Calculated properties

We ran r²SCAN+rVV10 with HSE06 band edges on the zinc antimonate (100)/potassium zinc fluoride (100) heterointerface and found that its ΔEv (ZnSb2O6 relative to KZnF3) is 0.635 eV and its ΔEc (ZnSb2O6 relative to KZnF3) is -2.93 eV.
We ran r²SCAN+rVV10 with HSE06 band edges on P63/mmc InGaO3(11-20) on P4/nmm LaOBr(001) and found that its ΔEv (InGaO3 relative to LaOBr) is 1.06 eV and its ΔEc (InGaO3 relative to LaOBr) is -0.667 eV.
We ran r²SCAN+rVV10 with HSE06 band edges on the sodium chloride (100)/calcium monophosphide (10-10) heterointerface and found that its ΔEv (NaCl relative to CaP) is -5.16 eV and its ΔEc (NaCl relative to CaP) is 0.497 eV.
When P4/nmm WO3(001) on P-31m SrSb2O6(10-12) is calculated with r²SCAN+rVV10 with HSE06 band edges, the ΔEv (WO3 relative to SrSb2O6) is -0.162 eV and the ΔEc (WO3 relative to SrSb2O6) is -3.35 eV.
When the indium arsenide (110)/manganese dioxide (110) heterointerface is calculated with r²SCAN+rVV10 with HSE06 band edges, the ΔEv (InAs relative to MnO2) is 1.50 eV and the ΔEc (InAs relative to MnO2) is 0.0119 eV.
When the calcium sulfide (100)/RbLuS2(0001) heterointerface is calculated with r²SCAN+rVV10 with HSE06 band edges, the ΔEv (CaS relative to RbLuS2) is -3.03 eV and the ΔEc (CaS relative to RbLuS2) is -2.86 eV.
We ran r²SCAN+rVV10 with HSE06 band edges on the aluminum phosphide (110)/yttrium oxide (110) heterointerface and found that its ΔEv (AlP relative to Y2O3) is 3.08 eV and its ΔEc (AlP relative to Y2O3) is -0.334 eV.
We ran r²SCAN+rVV10 with HSE06 band edges on the lithium chloride (100)/nickel oxide (100) heterointerface and found that its ΔEv (LiCl relative to NiO) is -1.96 eV and its ΔEc (LiCl relative to NiO) is 1.30 eV.
When the strontium selenide (100)/tetragonal lead titanate (100) heterointerface is calculated with r²SCAN+rVV10 with HSE06 band edges, the ΔEv (SrSe relative to PbTiO3) is 1.17 eV and the ΔEc (SrSe relative to PbTiO3) is 1.25 eV.
When the magnesium sulfide (100)/orthorhombic bismuth vanadate (010) heterointerface is calculated with r²SCAN+rVV10 with HSE06 band edges, the ΔEv (MgS relative to BiVO4) is 2.06 eV and the ΔEc (MgS relative to BiVO4) is 2.35 eV.
We ran r²SCAN+rVV10 with HSE06 band edges on the cesium fluoride (100)/silver aluminate (10-10) heterointerface and found that its ΔEv (CsF relative to AgAlO2) is -1.46 eV and its ΔEc (CsF relative to AgAlO2) is 3.00 eV.
When P63mc AlN(10-10) on Cmce KO(110) is calculated with r²SCAN+rVV10 with HSE06 band edges, the ΔEv (AlN relative to KO) is -0.503 eV and the ΔEc (AlN relative to KO) is 0.904 eV.